Calculated properties

| Crystal | Space group | Method | Remark | Heat of formation [eV atom⁻¹] | lab value |
|---|---|---|---|---|---|
| GaBP2 | #115 | r2SCAN meta-GGA | - | -0.27 | - |
| D022 TiAl3 | - | GGA-PBE | doubtful: it includes the strain energy of another functional's geometry | -0.40 | formation enthalpy = -142.3 kJ/mol (γ) |